Simulation summary

[DFT-LDA] Al3In2P4Sb [No. 1] (remark: doubtful: it includes the strain energy of another functional's geometry): ΔH_mix relative to In5P4Sb (I-4) and Al5P4Sb (I-4) = 2.966 meV per atom
[rev-vdW-DF2] Al4InP4Sb [No. 82] (remark: doubtful: it includes the strain energy of another functional's geometry): ΔH_mix relative to In5P4Sb (I-4) and Al5P4Sb (I-4) = 4.467 meV per atom